Computed values

With optB88-vdW, we obtain for NiCuCl6 in R-3 a computed E_gap of 0.00 eV.
Calculations on Cs4Rb2SbP in P-6m2 (on the lattice of Cs4K2SbP) with r²SCAN0 yield a computed E_gap of 1.33 eV.
Calculations on C₂H₈FN₄O₄P in Cc, #9 (uniaxial strain ∥ [001]: -2.4%) with HSE06+D3 yield a computed E_gap of 6.66 eV.
With LAK, we obtain for Hf₃SnC₄ in Pm, #6 a computed E_gap of 0.00 eV.